Calculated properties

Formula  Space group  Case  Method  V/N [Å^3/atom]
Cd3Hg2S4Te  Imm2  -1.5% biaxial strain in the (100) plane  HISS+SOC  26.4